DFT results

[PBEsol on rescaled r2SCAN geometries] one hydrogen atom introduced into the amorphous Ru70Ta30 structure, single cell, highest saddle of the easiest percolating path, neighbours Ru 1.70, Ru 1.76, Ta 1.98 Å, no ZPE (remark: the same calculation in r2SCAN missed its lab check on diffusion barriers; for H in metallic glasses such barriers are mostly above the measured ones; a learned potential made the glass): Ea for permeation from H2(g) per atom = 0.18 eV, activation energy for diffusion = 0.67 eV
[DFT-HSE06] diarsenic triselenide (space group C2/m), platinum interstitial defect, μi = μi(pure element) for every species (remark: a lower state may be missing; a hybrid suits this metal reservoir poorly; not checked against measurements): E_form (EF at midgap) = 0.09 eV, stable charge state q at midgap EF = 0.00 e, ΔEf(q = +2) with the Fermi energy at the VBM = -0.83 eV, ΔEf(q = 0) with the Fermi energy at the VBM = 0.09 eV, ΔEf(q = -2) with the Fermi energy at the VBM = 1.42 eV